Computed values

MACE-MPA-0 (machine-learned potential) predicts that tetragonal MgNi2B2 (I4/mmm) has a bulk modulus of 170 GPa.

SevenNet-0 (machine-learned potential) predicts that hexagonal RbCaCO3F (P-6m2) has a bulk modulus of 49 GPa.

DFT-HSE06 predicts that Ta2CoZn (P4/mmm) has a bulk modulus of 186 GPa.

rev-vdW-DF2 gives TaMo (Fd-3m) (on the lattice of WMo) a bulk modulus of 285 GPa.

r2SCAN+rVV10 predicts that rhombohedral PdSe (R-3m) has a bulk modulus of 67 GPa.

DFT-r2SCAN predicts that tetragonal Ca7As3O2 (I4/mmm) has a bulk modulus of 61 GPa.

PET-MAD-S 1.6 (machine-learned potential) gives Y6N5F (C2/m) a bulk modulus of 138 GPa.

PET-OMat-S (machine-learned potential) gives monoclinic Cu2MnSiSSe3 (Cm) a bulk modulus of 66 GPa.

DFT-PBEsol gives tetragonal YSb2O4Cl (P4/mmm) a bulk modulus of 86 GPa.

DFT-PBEsol predicts that tetragonal Ta3TiCr2Pt2 (I4mm) has a bulk modulus of 236 GPa.

DFT-PBEsol predicts that tetragonal GeSi5C6 (P-4m2) has a bulk modulus of 215 GPa.

DFT-PBEsol gives MgZrPdIn (F-43m) a bulk modulus of 106 GPa.

SevenNet-0 (machine-learned potential) predicts that monoclinic LaGdO3 (P2/c) has a bulk modulus of 117 GPa.

DFT-r2SCAN predicts that Ca2Au3Ga (R-3m) (on the lattice of Ca2Pd3Ga) has a bulk modulus of 132 GPa.

DFT-PBEsol gives FeNi5 (P-62m) a bulk modulus of 226 GPa.

MACE-MPA-0 (machine-learned potential) predicts that Ti4RuPt (P4/mmm) has a bulk modulus of 181 GPa.

PET-OMat-S (machine-learned potential) gives orthorhombic MnWCr4 (Pmma) a bulk modulus of 201 GPa.

DFT-HSE06 gives tetragonal ScNi2Zn (P4/mmm) (lattice fixed to that of TiNi2Zn) a bulk modulus of 180 GPa.

DFT-r2SCAN predicts that tetragonal Na3Mg4Y (P4/mmm) has a bulk modulus of 21 GPa.

SevenNet-l3i5 (machine-learned potential) gives tetragonal MnGaAl (P42/mmc) a bulk modulus of 102 GPa.

MACE-MPA-0 (machine-learned potential) predicts that Ba2PtNiO6 (Fm-3m) has a bulk modulus of 114 GPa.

DFT-PBEsol predicts that trigonal Sc2CuAl3 (P3m1) (lattice fixed to that of Sc2CuGa3) has a bulk modulus of 104 GPa.

EAM (force field) predicts that orthorhombic CoAu5 (Cmmm) (remark: not the ground state) has a bulk modulus of 176 GPa.

DFT-r2SCAN predicts that hexagonal In4SiC4 (P63mc) has a bulk modulus of 113 GPa.